Calculations on SrCo2B2 (No. 70) with DFT-PBEsol yield an E_form of -0.27 eV atom⁻¹.